Crystal	Symmetry	Case	Theory	Remark	Result
δ-strontium metasilicate	-	Fe substituting for Si (site 3 of 3), 1 out of 6	r2SCAN+rVV10	-	net spin moment of the cell 4 μB; largest spin moment on one atom 2.974 μB
Nb8CN3	P-3m1	neutral N vacancy (site 1 of 2), relative to the pure elements, supercell of 48 atoms	optPBE-vdW	doubtful: it includes the strain energy of another functional's geometry	formation energy 3.3 eV